Calculated properties

| crystal | symmetry | case | functional | remark | result |
|---|---|---|---|---|---|
| La2YAlO6 | P4/mmm, tetragonal | - | BLYP | doubtful: it includes the strain energy of another functional's geometry | formation energy per atom -3.27 eV atom⁻¹ |
| ordered In0.5Ga0.5S0.5Se0.5 | P3m1, trigonal | - | r2SCAN+rVV10 | doubtful: it includes the strain energy of another functional's geometry | formation energy per atom -0.69 eV atom⁻¹ |
| W3Ni | Pm-3m | - | EAM (force field) | - | mean atomic volume 15.9 Å³ per atom |
| PbSnO2 | R3m, rhombohedral | -1.5% biaxial strain in the (0001) plane | HSE06@PBE | - | calculated electronic band gap 1.74 eV |
| Li4Fe3NiO8 | R-3m, rhombohedral | - | r2SCAN | doubtful | mean atomic volume 8.9 Å³ per atom |
| MgSnGe2N4 | Cm | at 10 GPa | LDA | doubtful | hole effective mass m_h* harmonically averaged over directions 0.730 m_e |
| Cd3Zn3C2Se2 | Cmm2 | on the lattice of Cd3Zn3C2Te2 | PBEsol | - | average DOS within approximately ±0.2 eV of the Fermi level 0.209 states/eV per atom |
| RbNbN2 | R-3m, rhombohedral | - | PBE | without LO-TO splitting | highest-frequency Γ mode without LO–TO splitting 617 cm⁻¹ |
| ordered YSc0.5Al0.5N2 | P2/m, monoclinic | at 2 GPa | r2SCAN | - | unit-cell edge length a 5.635 angstrom; lattice constant b 3.249 angstrom; unit-cell parameter c 5.667 angstrom; volumetric mass density 5.213 g/cm3; ⟨d_NN⟩ 2.254 angstrom; shortest Sc nearest-neighbour distance 2.246 angstrom |
| ordered Sn0.25Si0.75O2 | C2/m, monoclinic | - | r2SCAN | - | hole effective mass m_h* harmonically averaged over directions 1.331 m_e |
| Sr2TiMoO6 | P4/mmm | - | PBEsol | - | average DOS within approximately ±0.2 eV of the Fermi level 0.242 states/eV per atom |
| GeSb2Te4 | - | nanosheet, -2% biaxial strain in its plane | PBE | doubtful | CBM depth below vacuum 3.91 eV |